DFT results

low-density amorphous InGaZnO₄ (4.75 g/cm³), O atom (bonded to 2 In and 2 Zn; 2.70 Å from the defect) at an O vacancy holding one H (charge +1; as H on metal; the missing O was bonded to 2 In, 1 Ga and 1 Zn; nearest metals Zn at 2.1 Å, Ga at 2.2 Å, In at 2.6 Å, In at 2.7 Å and Ga at 3.3 Å)
functional: HSE06 on r2SCAN geometries
remark: such values missed their lab check; a learned potential made the glass
quadrupole coupling C_Q of ¹⁷O: -3.30 MHz

amorphous phase of In-Ga-Zn-O with 4:2:3 cation stoichiometry, O atom (bonded to 3 In and 1 Zn; 3.18 Å from the defect) at an O vacancy (charge 0; the missing O was bonded to 1 In, 1 Ga and 2 Zn; nearest metals Ga at 1.7 Å, Zn at 1.9 Å, Zn at 2.0 Å, In at 2.9 Å and Ga at 3.2 Å)
functional: HSE06 on r2SCAN geometries
remark: such values missed their lab check; a learned potential made the glass
quadrupole coupling C_Q of ¹⁷O: 3.27 MHz

a-GaZnO (Ga:Zn = 1:1), O atom (bonded to 2 Ga and 2 Zn; 2.43 Å from the defect) at interstitial H (charge -1; as a hydroxyl; nearest metals Ga at 2.4 Å, Zn at 2.4 Å, Zn at 2.7 Å, Zn at 3.1 Å and Zn at 3.2 Å)
functional: HSE06 on r2SCAN geometries
remark: such values missed their lab check; a learned potential made the glass; metals trap two of the electrons, and in HSE06 such forms are almost never as stable as charge +1; includes a lasting rearrangement of the glass
quadrupole coupling C_Q of ¹⁷O: 1.78 MHz

amorphous phase of In-Ga-Zn-O with 2:2:1 cation stoichiometry, O atom (bonded to 2 Ga and 1 Zn; 3.12 Å from the defect) at interstitial H (charge +1; as a hydroxyl; nearest metals Ga at 2.3 Å, Ga at 2.5 Å, Ga at 2.6 Å, In at 2.7 Å and In at 3.5 Å)
functional: LAK on r2SCAN geometries
remark: such values missed their lab check; a learned potential made the glass; includes a lasting rearrangement of the glass; the sign means little, as η is near 1
quadrupole coupling C_Q of ¹⁷O: 4.04 MHz